Computed values

DFT (r2SCAN) gives Pb at the B position (Pb_B) in BCuO2 (I-42d) (1 in 10) a mean distance from the doped site to its 4 nearest neighbours of 2.247 Å and a change in volume per atom of 8.594 %. DFT (r2SCAN) gives Si at the S position (Si_S) in stannite-type CdCu2S4Sn (1 in 16) (remark: doubtful: the k-mesh, or the interpolation on it, may be too coarse) a mean distance from the doped site to its 4 nearest neighbours of 2.426 Å. DFT (r2SCAN) predicts that S substituting for O (4-fold site) in Ca2ZnO3 (Cmc21) (1 in 24) (remark: doubtful: the result may have an error that comes from the set-up or the analysis) has a mean distance from the doped site to its 4 nearest neighbours of 2.423 Å. DFT (r2SCAN) gives Si at the O position (Si_O) (site 1 of 2) in Rh2O3(II)-type Fe2O3 (Pbcn) (1 in 24) a mean distance from the doped site to its 4 nearest neighbours of 1.709 Å and a change in volume per atom of 6.197 %. hybrid DFT (HSE06) predicts that Se at the Mg position (Se_Mg) in wurtzite-derived GeMgN2 (1 in 8) (remark: doubtful: a label or description may not fit the structure that was computed) has a mean distance from the doped site to its 4 nearest neighbours of 2.303 Å. DFT (r2SCAN) predicts that C at the Ga position (C_Ga) in chalcopyrite CuGaS2 (10% C) (remark: doubtful: the cell's symmetry or starting geometry may have kept it from a lower structure) has a mean distance from the doped site to its 4 nearest neighbours of 2.016 Å. DFT (r2SCAN) gives Tc substituting for Re in Li5ReN4 (Pmmn) (1 in 4) (remark: doubtful: two programs disagree under PBEsol) a mean distance from the doped site to its 4 nearest neighbours of 1.803 Å. DFT (PBEsol) predicts that Al at the Mn position (Al_Mn) in AsCsMn (P4/nmm) (1 in 8) has a mean distance from the doped site to its 4 nearest neighbours of 2.518 Å.